Q: What does DFT-r2SCAN give for Tl4GeTe3 (space group I4/mcm) (no spin)?
A: The theoretical density is 8.42 g/cm^3, the atomization energy per atom is 2.60 eV/atom and the total DOS at the Fermi energy is 0.01 per eV per atom.

Q: What does DFT-r2SCAN give for NaHS (space group Ama2)?
A: The theoretical density is 1.41 g/cm^3, the energy relative to the most stable decomposition products is 7 meV per atom and the atomization energy per atom is 2.93 eV/atom.
Measurements on NaHS (R-3m) find a density of 1.79 g/cm³ (298 K).

Task: estimate the DFT-PBE result for Ca$_2$Hf$_5$O$_{12}$ (space group P1, triclinic) (spin-restricted).
Answer: theoretical density 7.98 g/cm^3 and atomization energy per atom 7.24 eV/atom

Q: What does r2SCAN+rVV10 give for Zr$_2$Nb$_7$Se (space group P4/mmm, tetragonal)?
A: The theoretical density is 8.20 g/cm^3, the energy relative to the most stable decomposition products is 103 meV per atom, the atomization energy per atom is 6.43 eV/atom and the total DOS at the Fermi energy is 0.95 per eV per atom.

Task: estimate the DFT-r2SCAN result for Mo$_2$MnCo$_2$Ga (space group R$\bar{3}$m, rhombohedral).
Answer: theoretical density 9.20 g/cm^3, atomization energy per atom 4.47 eV/atom and total DOS at the Fermi energy 0.64 per eV per atom

Task: estimate the DFT-r2SCAN result for PbEuTi$_2$O$_6$ (space group Cmmm, orthorhombic).
Answer: theoretical density 7.61 g/cm^3, energy relative to the most stable decomposition products 18 meV per atom, atomization energy per atom 6.13 eV/atom and total DOS at the Fermi energy 0.31 per eV per atom

Task: estimate the DFT-r2SCAN result for InAlP$_2$ (space group Pna2$_1$, orthorhombic).
Answer: theoretical density 3.69 g/cm^3, energy relative to the most stable decomposition products 3 meV per atom and atomization energy per atom 3.75 eV/atom

Task: estimate the DFT-PBE result for Ti2AlB6 (space group P6/mmm).
Answer: theoretical density 4.03 g/cm^3, energy relative to the most stable decomposition products 40 meV per atom, atomization energy per atom 6.41 eV/atom and total DOS at the Fermi energy 0.17 per eV per atom

Q: What does r2SCAN+rVV10 give for Cs$_2$CdIBr$_3$ (space group I4mm, tetragonal)?
A: The theoretical density is 4.45 g/cm^3, the energy relative to the most stable decomposition products is 6 meV per atom and the atomization energy per atom is 2.84 eV/atom.

Q: What does DFT-r2SCAN give for LiV$_3$O$_6$ (space group P2$_1$/c, monoclinic)?
A: The theoretical density is 4.57 g/cm^3, the energy relative to the most stable decomposition products is 46 meV per atom, the atomization energy per atom is 5.86 eV/atom and the total DOS at the Fermi energy is 0.16 per eV per atom.

Q: What does r2SCAN+rVV10 give for TiO(IO$_3$)$_2$ (space group Cmc2$_1$, orthorhombic)?
A: The theoretical density is 4.66 g/cm^3, the energy relative to the most stable decomposition products is 7 meV per atom and the atomization energy per atom is 3.99 eV/atom.

Q: What does DFT-r2SCAN give for Mg$_4$NiSiH$_4$ (space group C2/m, monoclinic)?
A: The theoretical density is 2.44 g/cm^3, the energy relative to the most stable decomposition products is 42 meV per atom and the atomization energy per atom is 2.80 eV/atom.

Task: estimate the DFT-PBE result for Pd2TlBi (space group P4/nmm).
Answer: theoretical density 10.64 g/cm^3, energy relative to the most stable decomposition products 198 meV per atom, atomization energy per atom 3.04 eV/atom and total DOS at the Fermi energy 0.62 per eV per atom

Task: estimate the DFT-r2SCAN result for WIr$_2$ (space group Cmcm, orthorhombic).
Answer: theoretical density 21.53 g/cm^3, atomization energy per atom 7.75 eV/atom and total DOS at the Fermi energy 0.588 per eV per atom

Q: What does DFT-r2SCAN give for copper bismuth oxide (space group Pnnm, orthorhombic)?
A: The theoretical density is 8.58 g/cm^3, the energy relative to the most stable decomposition products is 62 meV per atom and the atomization energy per atom is 3.93 eV/atom.
Experiment gives Bi2CuO4 (kusachiite, P4/ncc) a density of 8.5 g/cm³.

Task: estimate the r2SCAN+rVV10 result for VBrCl (space group P3m1).
Answer: theoretical density 3.99 g/cm^3, energy relative to the most stable decomposition products 9 meV per atom and atomization energy per atom 4.09 eV/atom

Task: estimate the rev-vdW-DF2 result for Au4I3Cl (space group Imm2).
Answer: theoretical density 7.70 g/cm^3 and energy relative to the most stable decomposition products 46 meV per atom

Q: What does DFT-r2SCAN give for Li$_3$IrO$_4$ (space group C2/m, monoclinic)?
A: The theoretical density is 6.39 g/cm^3 and the atomization energy per atom is 4.56 eV/atom.

Q: What does DFT-r2SCAN give for Sc$_5$Ta$_4$N$_7$ (space group R$\bar{3}$m, rhombohedral) (spin-restricted)?
A: The theoretical density is 9.03 g/cm^3, the atomization energy per atom is 7.06 eV/atom and the total DOS at the Fermi energy is 0.191 per eV per atom.

Q: What does DFT-r2SCAN give for Ba$_3$As$_2$S$_8$ (space group C2/c, monoclinic)?
A: The theoretical density is 3.79 g/cm^3, the energy relative to the most stable decomposition products is -21 meV per atom and the atomization energy per atom is 4.04 eV/atom.

Task: estimate the r2SCAN+rVV10 result for CsNaTe (space group P4/nmm, tetragonal).
Answer: theoretical density 3.97 g/cm^3, energy relative to the most stable decomposition products -51 meV per atom and atomization energy per atom 2.71 eV/atom

Q: What does r2SCAN+U give for yttrium orthoferrite (space group R3c, rhombohedral)?
A: The theoretical density is 5.48 g/cm^3.
In experiments on YFeO3 (perovskite, Pnma), the density is 5.667 g/cm³ (from unit-cell volume).

Task: estimate the r2SCAN+U result for Ni2ScSbO6 (space group R3).
Answer: theoretical density 5.81 g/cm^3 and energy relative to the most stable decomposition products -1 meV per atom

Task: estimate the r2SCAN+rVV10 result for RbUO$_3$Cl (space group P2$_1$/m, monoclinic).
Answer: theoretical density 5.50 g/cm^3, energy relative to the most stable decomposition products -25 meV per atom and atomization energy per atom 5.73 eV/atom